First-principles data

crystal & system & method & Mg 2p3/2 chemical shift referenced to the substrate's own Mg 2p3/2 line [eV] \\
\hline
bare MgO(100) & surface Mg atom (bonded to 5 O, and to O of the adsorbate; level with the adsorbate-free surface's top heavy atom) beside intact adsorbed H2O, coverage 0.71 per nm² & HSE06 ΔSCF on r²SCAN+rVV10 geometries & 0.65 \\